Simulation summary

formula	symmetry	theory	remark	result
Sr<sub>3</sub>OS<sub>2</sub>	P-3m1, #164	r2SCAN meta-GGA	-	hole mass (harmonic mean over directions) 0.632 m_e
ZnHfS<sub>2</sub>O	Cc, #9	r2SCAN meta-GGA	-	hole mass (harmonic mean over directions) 0.583 m_e; highest zone-centre vibration of the computed cell 672.0 cm⁻¹
Al₄GaInN₆	No. 8	vdW-DF3-opt2	doubtful	hole mass (harmonic mean over directions) 0.859 m_e
RbCsSc2Se4	P-6m2	DFT-LDA	-	hole mass (harmonic mean over directions) 0.433 m_e; shear modulus (Hill average) 28.78 GPa; Young's modulus (Hill average) 72.02 GPa; elastic constant C11 80.84 GPa; elastic constant C12 29.84 GPa
KSrHgAs	F-43m, #216	DFT-LDA	-	hole mass (harmonic mean over directions) 0.349 m_e
Mg<sub>4</sub>Ga<sub>2</sub>AsPN<sub>8</sub>	Pm, #6	DFT-LDA	doubtful	hole mass (harmonic mean over directions) 1.563 m_e
NaSrCaInBr<sub>6</sub>	R3, #146	DFT (PBEsol)	-	hole mass (harmonic mean over directions) 3.278 m_e; shear modulus (Hill average) 5.88 GPa; Young's modulus (Hill average) 16.12 GPa; elastic constant C11 29.08 GPa; elastic constant C12 18.76 GPa
ordered Mg<sub>0.2</sub>Cd<sub>0.2</sub>Zn<sub>0.6</sub>O	Imm2, #44	DFT (PBEsol)	-	hole mass (harmonic mean over directions) 0.505 m_e; shear modulus (Hill average) 33.73 GPa; Young's modulus (Hill average) 93.18 GPa; Poisson's ratio (Hill average) 0.381; longitudinal speed of sound in a polycrystal 5.673 km/s
PtSeBr<sub>2</sub>	P2<sub>1</sub>/m, #11	r2SCAN+rVV10	-	hole mass (harmonic mean over directions) 1.108 m_e
Cd<sub>2</sub>Zn<sub>4</sub>S<sub>3</sub>Se<sub>3</sub>	P3m1, #156	DFT-LDA	-	hole mass (harmonic mean over directions) 0.303 m_e
Rb4HgP2	R-3m	GAM	-	hole mass (harmonic mean over directions) 2.170 m_e; shear modulus (Hill average) 6.99 GPa; Young's modulus (Hill average) 18.04 GPa; elastic constant C11 24.73 GPa; elastic constant C12 9.19 GPa
InAl<sub>2</sub>PAs<sub>2</sub>	I-4m2, #119	r2SCAN+D3(BJ)	-	hole mass (harmonic mean over directions) 0.252 m_e
LiYNiSi	F-43m, #216	r2SCAN meta-GGA	-	hole mass (harmonic mean over directions) 0.347 m_e
ScIn3O6	Pmn21	r2SCAN meta-GGA	doubtful	hole mass (harmonic mean over directions) 4.454 m_e
AlB<sub>3</sub>Sb<sub>2</sub>As<sub>2</sub>	Cm, #8	AK13	-	hole mass (harmonic mean over directions) 0.224 m_e
ordered Sr<sub>2</sub>Si<sub>0.5</sub>Ge<sub>0.5</sub>O<sub>4</sub>	F222, #22	r2SCAN meta-GGA	doubtful	hole mass (harmonic mean over directions) 2.357 m_e
ordered Rb<sub>0.5</sub>Li<sub>0.5</sub>HCl<sub>2</sub>	I422, #97	mTASK	doubtful	hole mass (harmonic mean over directions) 1.686 m_e
BaSr<sub>2</sub>BPO<sub>3</sub>	P6<sub>3</sub>mc, #186	DFT (PBEsol)	doubtful	hole mass (harmonic mean over directions) 1.007 m_e
LiTiPdAl	F-43m, #216	DFT (PBEsol)	-	hole mass (harmonic mean over directions) 1.189 m_e; shear modulus (Hill average) 77.05 GPa; Young's modulus (Hill average) 192.0 GPa; elastic constant C11 184.2 GPa; elastic constant C12 96.73 GPa
ordered In<sub>0.4</sub>Ga<sub>0.6</sub>As<sub>0.4</sub>Sb<sub>0.6</sub>	Imm2, #44	HSE06 hybrid DFT	doubtful: the gap is so narrow that the bands may be inverted	hole mass (harmonic mean over directions) 0.056 m_e
ordered Mg<sub>0.2</sub>Cd<sub>0.4</sub>Zn<sub>0.4</sub>Se	I-4m2, #119	vdW-DF3-opt2	-	hole mass (harmonic mean over directions) 0.233 m_e
Sc<sub>2</sub>InYN<sub>4</sub>	Cmmm, #65	rMS-RPBEl	doubtful	hole mass (harmonic mean over directions) 0.777 m_e
Zr2SnPtS8	P3m1	DFT-LDA	-	hole mass (harmonic mean over directions) 1.623 m_e
Ge4As3PSe4	P1	r2SCAN meta-GGA	-	hole mass (harmonic mean over directions) 0.470 m_e
CdGePSb	I2<sub>1</sub>2<sub>1</sub>2<sub>1</sub>, #24	r2SCAN+rVV10	doubtful: the gap is so narrow that the bands may be inverted	hole mass (harmonic mean over directions) 0.067 m_e
AuSiAs	R3m	optB88-vdW	-	hole mass (harmonic mean over directions) 0.265 m_e; shear modulus (Hill average) 31.15 GPa; Young's modulus (Hill average) 80.30 GPa; elastic constant C11 98.75 GPa; elastic constant C12 20.78 GPa
LaYMo<sub>2</sub>N<sub>6</sub>	Pm, #6	AM05	doubtful	hole mass (harmonic mean over directions) 1.303 m_e
ordered ZnS<sub>0.2</sub>Se<sub>0.8</sub>	I-4m2, #119	SOGGA	-	hole mass (harmonic mean over directions) 0.266 m_e
Au<sub>2</sub>AsPS<sub>8</sub>	C2, #5	r2SCAN meta-GGA	-	hole mass (harmonic mean over directions) 1.683 m_e
Sr<sub>2</sub>BiSbO<sub>6</sub>	R-3, #148	BEEF-vdW	-	hole mass (harmonic mean over directions) 1.279 m_e; highest zone-centre vibration of the computed cell 631.7 cm⁻¹
In2P2S2TeSe5	P1	DFT (PBEsol)	-	hole mass (harmonic mean over directions) 0.685 m_e; shear modulus (Hill average) 10.86 GPa; Young's modulus (Hill average) 27.58 GPa; highest zone-centre vibration of the computed cell 519.2 cm⁻¹; energy of mixing from InPSSe3 and InPSTe3 in the P1 structure 5.879 meV/atom; Poisson's ratio (Hill average) 0.270
CsH<sub>2</sub>I	Pmmn, #59	r2SCAN meta-GGA	doubtful	hole mass (harmonic mean over directions) 2.437 m_e